Task: estimate the r2SCAN result for Mg₃Sn₂O₇ [Cmc2₁].
Answer: net magnetization 0.00 μ_B/atom

Task: estimate the r2SCAN result for HfMoN [P4/nmm].
Answer: net magnetization 0.00 μ_B/atom

Task: estimate the r2SCAN result for MgZn₄Se₅ [I4̄].
Answer: net magnetization 0.00 μ_B/atom

Task: estimate the r2SCAN result for Y₄CoSe₃ [P2/c].
Answer: net magnetization 0.00 μ_B/atom

Task: estimate the r2SCAN result for CoZn3 [I4/mmm].
Answer: net magnetization 0.26 μ_B/atom

Q: What does r2SCAN give for Hf₅O₂ [C2/c]?
A: The net magnetization is 0.00 μ_B/atom.

Task: estimate the r2SCAN result for scheelite hafnium germanate.
Answer: net magnetization 0.00 μ_B/atom

Task: estimate the r2SCAN result for Pd₆Au₅As [Immm].
Answer: net magnetization 0.00 μ_B/atom